When CoPt2Sn in P4/mmm, tetragonal (at the lattice parameters of RhPt2Sn) is calculated with HSE06, the calculated bandgap energy is 0.00 eV.

We ran HSE06 on SrRhAl4Si2 in P4/mmm and found that its calculated bandgap energy is 0.00 eV.

When SrAg2SiS3Se in P1, triclinic is calculated with PBEsol, the directionally averaged hole effective mass (harmonic mean) is 0.354 mₑ, the G_VRH is 17.74 GPa, the Hill Young's modulus EH is 47.66 GPa, the Hill-averaged Poisson ratio is 0.343 and the polycrystalline longitudinal sound velocity is 3.931 km s⁻¹.

We ran HSE06 on Ti4W3Al in Pmmm, orthorhombic and found that its cell volume per atom is 15.9 Å³/atom.

When NbRhPtZn in F222, orthorhombic is calculated with SOGGA, the calculated bandgap energy is 0.00 eV.

We ran PET-MAD-S 1.6+D3(BJ) (machine-learned potential) on Zn2Cd3S2Te3 in Imm2 (remark: without LO-TO splitting) and found that its top zone-centre optical mode is 296 cm⁻¹.

We ran SevenNet-l3i5 (machine-learned potential) on LaLuTa2O8 in C2, monoclinic and found that its transverse sound velocity vt of the polycrystalline aggregate is 2.635 km s⁻¹ and its elastic Debye temperature θD is 373.1 K.

When Ti2Ta2C3 in C2/m, monoclinic is calculated with HSE06, the density of states within about 0.2 eV of the Fermi energy is 0.236 states/eV per atom, the G_VRH is 155.1 GPa, the Hill Young's modulus EH is 383.9 GPa, the Hill-averaged Poisson ratio is 0.237, the polycrystalline longitudinal sound velocity is 6.766 km s⁻¹ and the transverse sound velocity vt of the polycrystalline aggregate is 3.970 km s⁻¹.

When BaMgCu2Al2 in P-3m1, trigonal is calculated with PET-MAD-S 1.6 (machine-learned potential), the bulk modulus is 55 GPa.

We ran r2SCAN on LaNi2Ga in R-3m, rhombohedral and found that its room-temperature resistivity is 24.6 μΩ-cm.

When InAuI2 in C2/m is calculated with TPSS, the calculated direct band gap is 1.365 eV.

When Na2Mg2AsSb in P4mm, tetragonal is calculated with r2SCAN, the directionally averaged hole effective mass (harmonic mean) is 0.465 mₑ.

When SrC2 in C2/m, monoclinic is calculated with PBEsol, the frequency of the lowest Γ-point optical mode (negative values denote imaginary frequencies) is 59.53 cm⁻¹, the ⟨ε∞⟩ is 3.703 and the static refractive index n(0) averaged over directions is 1.924.

We ran PBEsol on Sc6Ga2N in Fm-3m (-0.5% biaxial strain in the (001) plane) and found that its room-temperature resistivity is 49.5 μΩ-cm.

We ran Stillinger-Weber (force field) on HgCd5S4Te2 in R3, rhombohedral and found that its C44 is 26.64 GPa, its Hill-averaged Poisson ratio is 0.279, its polycrystalline longitudinal sound velocity is 4.005 km s⁻¹, its transverse sound velocity vt of the polycrystalline aggregate is 2.219 km s⁻¹ and its elastic Debye temperature θD is 243.4 K.

We ran PET-MAD-S 1.6 (machine-learned potential) on Ga5PSb4 in Imm2, orthorhombic and found that its frequency of the lowest Γ-point optical mode (negative values denote imaginary frequencies) is 52.94 cm⁻¹, its average lattice thermal conductivity at 300 K is 18.03 W m⁻¹ K⁻¹ and its average lattice thermal conductivity of the isotopically pure crystal at 300 K is 18.32 W m⁻¹ K⁻¹.

We ran r2SCAN+D3(BJ) on SnZr2S2Se4 in C2, monoclinic and found that its directionally averaged hole effective mass (harmonic mean) is 0.635 mₑ.

We ran PBEsol on SrCaPtAu in F-43m, cubic and found that its C44 is 23.48 GPa, its direction-averaged Drude plasma frequency is 5.600 eV, its ρ0λ averaged over transport directions is 12.57 10⁻¹⁶ Ω m², its Hill-averaged Poisson ratio is 0.330, its polycrystalline longitudinal sound velocity is 3.133 km s⁻¹ and its transverse sound velocity vt of the polycrystalline aggregate is 1.578 km s⁻¹.

We ran r2SCAN+rVV10 on Co2Ni4AlGe5 in I4/mmm, tetragonal and found that its cell volume per atom is 12.1 Å³/atom.

When NaLiTeO4 in I-4 (+0.8% uniaxial strain along [110]) is calculated with HSE06, the calculated bandgap energy is 4.82 eV.

We ran PET-MAD-S 1.6 (machine-learned potential) on NbRh2Pt in P4/mmm, tetragonal and found that its cell volume per atom is 14.8 Å³/atom.

We ran MACE-MPA-0 (machine-learned potential) on AuGeTe4 in C2/m, monoclinic (+2.4% biaxial (010) strain at constant perpendicular cell length) and found that its elastic strain energy is 4.737 meV per atom and its average of the two in-plane principal stresses (tension taken as positive) is 0.828 GPa.

When Mg3ZnO4 in R-3m, rhombohedral (-1.5% [0001] uniaxial strain) is calculated with DD-r2SCANH, the calculated bandgap energy is 6.87 eV.

We ran r2SCAN on InAlP2 in P3m1, trigonal (-2.25% [0001] uniaxial strain) and found that its elastic strain energy is 5.503 meV per atom and its uniaxial stress σ (positive in tension) is -3.382 GPa.